First-principles data

formula & symmetry & case & functional & remark & result \\
\hline
SiO2 on Si(110) & - & O atom (bonded to 2 Si at 1.63 to 1.67 Å with an angle of 134°; 2.9 Å from the defect's centre; 0.3 Å into the amorphous SiO2 from the interface) at a Si dangling bond (backed by two O and one Si) with added OH (charge 0; 1.6 Å into the amorphous SiO2 from the interface) in a stack & PBEsol ΔSCF on HSE06 geometries & atoms' shifts narrowly missed their lab check; one small model of the interface & ΔBE(O 1s) vs. the interior mean of defect-free amorphous SiO$_2$ -0.90 eV; initial-state O 1s CLS vs. the mean line of the defect-free a-SiO$_2$ interior 0.23 eV; final-state relaxation component of the oxygen 1s photoemission shift from the average line inside the amorphous SiO$_2$ before the defect is introduced -1.13 eV \\
(0001)-oriented wurtzite Ga$_{0.67}$Sc$_{0.33}$N between shorted (111)-oriented gold electrodes & - & MFM stack with abrupt interfaces, single-domain FE of 8 cation layers, lower-fraction cation in ordered zigzag chains, FCC gold strained to the FE lattice & r2SCAN+rVV10 & not checked against measurements & minimum in-plane principal strain applied to the electrode to match the film (positive for tension) -1.6 %; maximum principal strain of the electrode matched to the film (tensile positive) -1.6 % \\
AlRu & Pm$\bar{3}$m & I in an interstitial position ($\mathrm{I_{i}}$), another low site, I takes a site of Al and pushes that atom out, I next to 7 Ru and 5 Al, host Al/Ru displaced off the lattice sites, 0.13 Å from the nearest ideal Al site & DFT-r2SCAN & rough, from a coarse k-mesh & relaxation volume ΔV$_{rel}$ 33.8 Å³ \\
rutile GeO2 & P42/mnm & Fe on Ge's site, in its lowest form at each charge & DFT-r2SCAN & the supercell may bias an open shell's anisotropy; not checked against measurements & minimum principal component of the elastic dipole tensor, charge state +1, Fermi level at the valence band maximum (positive for expansion) -3.3 eV; median eigenvalue of P$_{ij}$ for q = +1 and E$_F$ = E$_v$ (positive = lattice expansion) -2.0 eV; P$_{max}$(q = +1, E$_F$ = E$_{VBM}$), largest eigenvalue of the elastic dipole tensor (positive = expansion) 2.3 eV \\
a-InZnO (In:Zn = 1:2) & - & O atom (neighbours Zn at 2.02 Å (which has 4 O), Zn at 2.02 Å (4 O), Zn at 2.05 Å (4 O), In at 2.15 Å (5 O); 1.66 Å from the defect) at an O vacancy (charge +2; the missing O was bonded to 1 In and 3 Zn; nearest metals Zn at 1.8 Å, In at 2.5 Å, Zn at 2.5 Å, Zn at 2.6 Å and In at 3.3 Å), broadening of 1 eV, energy axis shifted so the ZnO peak matches experiment & r2SCAN with half a core hole & such values missed their lab check; a learned potential made the glass; includes a lasting rearrangement of the glass & photon energy at which the O K-edge absorption cross section first reaches 0.25 Mb 531.18 eV; center of mass of the O K-edge XAS spectrum between 528 and 548 eV 538.59 eV; energy position of peak 1 of 3 in the O K-edge X-ray absorption near-edge structure 532.5 eV; energy position of oxygen K-edge XANES peak 2 of 3 537.6 eV; O K-edge absorption peak energy (3rd of 3 peaks) 545.8 eV \\
clean monoclinic ZrO$_2$($\bar{1}$11) surface & - & surface Zr atom (bonded to 6 O, and to N of the adsorbate; 1.4 Å below the adsorbate-free surface's top heavy atom) beside intact adsorbed NF3, surface coverage 0.75 nm⁻² & r2SCAN ΔSCF on r2SCAN+rVV10 geometries & its lab check passed, but had no case like this; at best metastable, as a reacted form is lower; less sure for a transition metal in a compound & E$_B$(Zr 3d5/2) − E$_B$(substrate Zr 3d5/2) 0.04 eV; Zr 3d5/2 core-level shift excluding final-state screening, relative to the same line of the substrate -0.04 eV; Zr 3d5/2 final-state shift vs. the substrate line 0.08 eV \\
amorphous Ga-Zn oxide (Ga:Zn = 1:5) & - & O atom (neighbours Ga at 1.82 Å (which has 3 O), Ga at 1.88 Å (4 O), Zn at 2.05 Å (4 O); 2.54 Å from the defect) at an O vacancy holding one H (charge +1; as H on metal; the missing O was bonded to 1 Ga and 3 Zn; nearest metals Ga at 1.8 Å, Zn at 2.1 Å, Zn at 2.6 Å, Zn at 2.8 Å and Ga at 3.2 Å) & LAK on r2SCAN geometries & such values missed their lab check; a learned potential made the glass & C_Q (e²qQ/h) of ¹⁷O 4.78 MHz; EFG asymmetry parameter η 0.68 \\
the gas-phase oxidative addition PtCl2(CO) + GeH4 → PtH(GeH3)Cl2(CO) & - & - & ωB97M-V//ωB97X-D3(BJ) & this method missed its lab check on transition metals' reaction enthalpies; a species has a lower, rearranged form; the bond is only partly broken in the product & enthalpy change of the reaction at 298 K -121.6 kJ/mol; Δ$_r$G(100 °C, 1 bar) -68.6 kJ/mol; Δ$_r$G(200 °C, 1 bar) -54.2 kJ/mol; Δ$_r$G(300 °C, 1 bar) -39.9 kJ/mol; Δ$_r$G(400 °C, 1 bar) -25.7 kJ/mol \\
MgCl$_2$(10$\bar{1}$4) & - & ligand transfer Cl* + Hdmae → dmae* + HCl (dmae = 2-dimethylaminoethoxide), which hands dmae to a top Mg atom (originally bonded to 5 Cl), lateral cell area of 1.56 nm² & HSE06-D3(BJ)//r2SCAN+rVV10 & not checked against measurements; the product has a lower form & net reaction energy including product desorption, relative to the separated reactants -0.31 eV; product desorption energy 0.34 eV \\
TaSi2 & P6222 & Sc on Si's site & PBEsol on r2SCAN geometries & not checked against measurements & defect formation energy of dissolved Sc, chemical potentials fixed by bulk Sc and bulk Si 1.50 eV \\
a-GaZnO (Ga:Zn = 1:1) & - & O atom (bonded to 1 Ga and 2 Zn; 3.06 Å from the defect) at interstitial H (charge -1; as H on metal; nearest metals Zn at 1.7 Å, Zn at 1.7 Å, Zn at 3.2 Å, Ga at 3.3 Å and Ga at 3.3 Å) & HSE06 on r2SCAN geometries & such values missed their lab check; a learned potential made the glass; usually not the lowest form at this charge & C_Q (e²qQ/h) of ¹⁷O 5.15 MHz \\
alpha-Al$_2$O$_3$ & - & As substituting for Al (AsAl), spin state with total moment 0 μB for defect charge -2 and 1 μB for defect charge -3 & HISS & one charge is never the lowest (negative U); such values missed their lab check & lattice relaxation energy in charge state -2, starting from the relaxed structure of charge state -3 2.15 eV; Huang–Rhys factor on the q = -2 potential energy surface, starting from the q = -3 structure 48; effective harmonic phonon energy of the q = -2 potential energy curve in the -2/-3 configuration coordinate diagram 39 meV; lattice relaxation energy in charge state -3, starting from the relaxed structure of charge state -2 2.26 eV; Huang–Rhys factor on the q = -3 potential energy surface, starting from the q = -2 structure 53; effective harmonic phonon energy of the q = -3 potential energy curve in the -2/-3 configuration coordinate diagram 38 meV \\